{"formula": "LaAl4", "sg": "I4/mmm, #139", "case": "geometry optimized at the r²SCAN level", "xc": "DFT-PBEsol", "ρ₀λ product along a (constant mean free path approximation) [×10⁻¹⁶ Ω m²]": 14.6, "product of bulk resistivity and electron mean free path for current along c, with constant mean free path [×10⁻¹⁶ Ω m²]": 10.7, "ρλ product (constant mean free path, from the direction-averaged conductivity) [×10⁻¹⁶ Ω m²]": 13.0}
{"formula": "Ga", "sg": "Cmcm, #63", "case": "relaxed using the r2SCAN functional, a the shortest axis and b the longest", "xc": "hybrid DFT (HSE06)", "remark": "the lattice has imaginary phonons at 295 K in one or more functionals", "ρ₀λ product along a (constant mean free path approximation) [×10⁻¹⁶ Ω m²]": 8.17, "b-axis ρ₀λ figure of merit in the constant-mean-free-path approximation [×10⁻¹⁶ Ω m²]": 8.11, "product of bulk resistivity and electron mean free path for current along c, with constant mean free path [×10⁻¹⁶ Ω m²]": 5.58, "ρλ product (constant mean free path, from the direction-averaged conductivity) [×10⁻¹⁶ Ω m²]": 7.06}